Computed values

PBEsol+DMFT gives a neutral P vacancy (site 1 of 3) in Hf2Co12P7 (space group P-6) (42-atom cell) a max. long-lived d moment (PM state) of 0.539 μ_B and a largest instantaneous d-electron local moment of 1.490 μ_B.
PBEsol+DMFT predicts that rutile-type RuO2 has a max. long-lived d moment (PM state) of 0.642 μ_B and a largest instantaneous d-electron local moment of 1.657 μ_B.